DFT results

According to PET-OMat-S (machine-learned potential), Cr<sub>5</sub>V<sub>3</sub> (space group P4/mmm) has a volume per atom of 12.1 Å³/atom.
At the BEEF-vdW level, GaAl<sub>2</sub>Zn<sub>6</sub>V<sub>3</sub> (space group C2/m) (at 2 GPa) shows a volume per atom of 14.1 Å³/atom.